cubic CdHe₂HfF₆ [Fm3̄m]
functional: DFT-LDA
lowest ω_opt(Γ) (< 0 if imaginary): -38.85 cm^-1

Ti2Se [P63/mmc], -1.2% biaxial strain in the (0001) plane
functional: HSE
lowest ω_opt(Γ) (< 0 if imaginary): 105.6 cm^-1

Co2NiCu3Sn6 [R-3], at 8 GPa
functional: PET-OMAD-S (machine-learned potential)
lowest ω_opt(Γ) (< 0 if imaginary): 80.00 cm^-1

monoclinic Sr₄GeTeI₂ [P2/m], uniaxial [100] strain of +3%
functional: PET-OMAD-S (machine-learned potential)
lowest ω_opt(Γ) (< 0 if imaginary): 22.98 cm^-1

MoCo [P4/mmm], on the lattice of MoIr
functional: HSE12s
lowest ω_opt(Γ) (< 0 if imaginary): 218.6 cm^-1

SrMn2Sb2 [P-3m1]
functional: HSE
remark: not the ground state; doubtful: it relaxed to a cell whose proportions differ from the given one's by over 8%
lowest ω_opt(Γ) (< 0 if imaginary): 64.36 cm^-1

rhombohedral CaReF₆ [R3̄]
functional: r²SCAN
lowest ω_opt(Γ) (< 0 if imaginary): 77.13 cm^-1

tetragonal MnRe₃Ga₄Si₄ [I4mm], uniaxial [110] strain of +3%
functional: GAM
lowest ω_opt(Γ) (< 0 if imaginary): 124.9 cm^-1

monoclinic InGa₂BSb₃P [Cm], -1% (010) biaxial strain
functional: PET-OMat-S (machine-learned potential)
lowest ω_opt(Γ) (< 0 if imaginary): 25.63 cm^-1

trigonal CaYAu₂Ge₂ [P3̄m1]
functional: r²SCAN
lowest ω_opt(Γ) (< 0 if imaginary): -48.76 cm^-1

tetragonal AgTlI₂ [I4/mcm]
functional: r²SCAN
lowest ω_opt(Γ) (< 0 if imaginary): 18.86 cm^-1

monoclinic PbCdSn₂Se₄ [P2/m], +1.6% (001) biaxial strain
functional: BEEF-vdW
lowest ω_opt(Γ) (< 0 if imaginary): -41.25 cm^-1

AgSr2LaSe4 [P2/m], on the lattice of NaSr2LaSe4
functional: r²SCAN
lowest ω_opt(Γ) (< 0 if imaginary): -34.68 cm^-1
direction-averaged optical dielectric constant: 5.824
mean long-wavelength refractive index: 2.413

tetragonal CdHg₃Se₄ [I4̄2m]
functional: GGA-PBEsol
lowest ω_opt(Γ) (< 0 if imaginary): 21.13 cm^-1
average κ_L at room temperature: 0.940 W/(m K)
lattice contribution to the c-axis thermal conductivity at room temperature: 0.920 W/(m K)
directionally averaged lattice thermal conductivity at room temperature without isotope scattering: 0.943 W/(m K)

cubic AgYScAl [F4̄3m]
functional: DFT-LDA
lowest ω_opt(Γ) (< 0 if imaginary): 79.68 cm^-1

rhombohedral Y₂InS [R3̄m]
functional: PET-OMat-S (machine-learned potential)
lowest ω_opt(Γ) (< 0 if imaginary): 95.07 cm^-1